Calculated properties

the reaction Si2H6* → SiH3SiH2* + H* on Co/Si-terminated CoSi(100) precovered with 0.6 iPr-dad per nm², 1.56 nm² cell, iPr-dad: 1,4-diisopropyl-1,4-diazabutadiene | rev-vdW-DF2 | breaking Si-H bond distance at the TS 2.87 angstrom | transition-state imaginary-mode wavenumber with immobile slab atoms, sign dropped 125 cm⁻¹ | net Bader charge on the adsorbate in the activated complex -0.44 e | ΔZPE‡ (forward) -0.10 eV